DFT results

one adsorbed Fe atom on an Au(111) substrate by transition-state theory on r2SCAN+rVV10 (remark: this method missed its lab check on barriers) -> rate per path of hopping in the easiest direction (25 °C) 2.9e+10 s⁻¹, rate per path of hopping in the easiest direction (100 °C) 7.4e+10 s⁻¹
the reaction TiCl4* + H* → TiCl3* + HCl* on Si-terminated C54-TiSi2(111) precovered with 17.6 H per nm², 1.36 nm² cell by r2SCAN+rVV10//rev-vdW-DF2 (remark: the same calculation in rev-vdW-DF2 missed its lab check on clean surfaces' barriers; the surface itself rearranges; the layer has a lower arrangement that the search missed; the barrier may be too high, as the path starts above the reactants' lowest state; the layer rearranges into a higher form than its reference, and a lower one may exist; the search may have missed a lower arrangement of the layer; may include a further rebuilding of the surface) -> activation barrier from the separately adsorbed reactants 2.09 eV
InAl3As4 in P-43m, Cu interstitial, ordered alloy by DFT-HSE06 (remark: a lower state may be missing; less sure for a partly filled d or f shell; a charge may not be stable; this method missed its lab check) -> transition level above valence band (+1/0) 2.07 eV, transition level below conduction band (+1/0) 0.08 eV, transition level above valence band (0/-1) 2.10 eV, transition level below conduction band (0/-1) 0.05 eV
a single Ni adatom at an A step (with a square microfacet) of Al(111) by r2SCAN+rVV10 (remark: the adatom is metastable, as it's lower once it enters or rearranges the surface) -> energy at the step's foot relative to the terrace -1.268 eV
amorphous In-Ga-Zn-O (In:Ga:Zn = 1:3:6), Zn atom (neighbours O at 1.90, 2.02 and 2.27 Å; H at 1.62 Å; nearest metal Ga at 2.82 Å; 1.62 Å from the defect) at an O vacancy with one H 2.4 Å away (charge 0; as H on metal; the missing O was bonded to 1 Ga and 2 Zn; the metals nearest to the vacant site are Zn at 1.6 Å, Ga at 1.8 Å, Ga at 2.7 Å, Zn at 2.9 Å and Zn at 3.4 Å) by LAK on r2SCAN geometries (remark: a learned potential made the glass; this form is never the stable one in HSE06) -> net s spin on the atom (in its PAW sphere) 0.004 electrons, net p spin on the atom (in its PAW sphere) 0.004 electrons, net d spin on the atom (in its PAW sphere) 0.002 electrons
Ti5Si3 in P63/mcm, hop of a host Si atom into an adjacent Si vacancy, 3.88 Å hop along (0, -0.39, 0.5) in fractional coordinates by DFT-PBEsol (remark: not checked against measurements; not relaxed in its magnetic state; the jump passes through an intermediate minimum) -> energy barrier 4.57 eV
bare Rh(111), band of the O-H stretch of OH bonded to three Rh (one mode per cell) at the reacting site after the step H2O → OH* + H* (H2O dissociates at a bond to H), 1.0 nm² cell by r2SCAN+rVV10 (remark: not checked against measurements; the product may have lower forms) -> infrared intensity (per cell, field normal to the surface) 49 km/mol
a shorted capacitor of polar (Pca21) Hf0.5Zr0.5O2 (111) between Pt(111) electrodes, 6 cation planes thick, ordered alloy, fcc Pt strained to fit the film, abrupt single-domain model, polarization counted from cubic fluorite, with 1/2 O removed and 1/2 N added for each outermost cation at its top interface, polarized toward the top interface by TASK on r2SCAN+rVV10 geometries (remark: not checked against measurements; an electrode reconstructed) -> out-of-plane electric field in the film (negative if it opposes the polarization) -1.6 MV/cm
monoclinic ZrO2 in P21/c, Sc on Zr's site next to Ta on Zr's site, in its lowest form at each charge by DFT-HSE06 (remark: the supercell may bias an open shell's anisotropy; not checked against measurements) -> lowest principal value of the elastic dipole (positive if it expands the crystal) (charge +1, Fermi level at the valence band top) -9.7 eV, middle principal value of the elastic dipole (positive if it expands the crystal) (charge +1, Fermi level at the valence band top) -4.9 eV, highest principal value of the elastic dipole (positive if it expands the crystal) (charge +1, Fermi level at the valence band top) -3.1 eV
La-doped polar orthorhombic HfO2 (Pca2₁) with La on 6.25% of cation sites and charge-compensating vacancies on 1.56% of O sites, uniform switching with polar-spacer interchange, (111) film, ε_biax = 0%, one quasirandom Hf30La2O63 cell by DFT (LDA) (remark: not checked against measurements; another path to the same state is lower) -> switching barrier 63.5 meV per formula unit
HfN in Fm-3m, [111] tensile deformation with full transverse and shear relaxation by DFT-r2SCAN (remark: past the first instability in r2SCAN) -> distance between the Hf-N neighbours that the load stretches most (at 20% tensile strain) 2.368 Å, distance between the Hf-N neighbours that the load stretches most (at 22.5% tensile strain) 2.387 Å, distance between the Hf-N neighbours that the load stretches most (at 25% tensile strain) 2.408 Å, distance between the Hf-N neighbours that the load stretches most (at 27.5% tensile strain) 2.429 Å, distance between the Hf-N neighbours that the load stretches most (at 30% tensile strain) 2.451 Å, distance between the Hf-N neighbours that the load stretches most (at 32.5% tensile strain) 2.474 Å
Li/P co-doped rocksalt AlN with 16.7% Li and 16.7% P on the cation sites, σ = 0, single SQS configuration, Al32Li8P8N48 by DFT-PBEsol (remark: not checked against measurements) -> lattice constant a 4.066 Å